Computed values

* ordered In0.25Ga0.25Al0.5N (space group Cm, no. 8): PBE closest atom–atom distance 1.881 Å
* HfTiGe2Si2 (space group C2): PBE closest atom–atom distance 2.635 Å
* Ge2Sc2SeTe4 (space group Cm, no. 8): r²SCAN closest atom–atom distance 2.615 Å
* ordered Hf0.5Ti0.5Si (space group P21/m, no. 11): PBE closest atom–atom distance 2.424 Å
* titanium dioxide(B): PBEsol closest atom–atom distance 1.769 Å
* IrPd2NiGe2 (space group P21/m, no. 11): PBE closest atom–atom distance 2.361 Å
* ordered Sb2Te2.5Se0.5 (space group Cm, no. 8): PBEsol closest atom–atom distance 2.783 Å
* Zr2CoP (space group P21/m): PBE closest atom–atom distance 2.318 Å
* NbW2Mo3 (space group C2/m, no. 12): r²SCAN closest atom–atom distance 2.711 Å
* ordered AlP0.25As0.5Sb0.25 (space group Cm, no. 8): PBEsol closest atom–atom distance 2.377 Å
* FeTi2S2Se2 (space group C2/m): PBEsol closest atom–atom distance 2.290 Å
* ordered In0.6Ga0.4As (space group Cm, no. 8): r²SCAN closest atom–atom distance 2.450 Å
* PtNi6 (space group C2/m): PBEsol closest atom–atom distance 2.419 Å
* PtPdSi2 (space group P21/m, no. 11): PBE closest atom–atom distance 2.444 Å
* Zr4PtZn (space group C2/m, no. 12): PBEsol closest atom–atom distance 2.856 Å
* ZnSiO3 (space group C2/m): PBEsol closest atom–atom distance 1.659 Å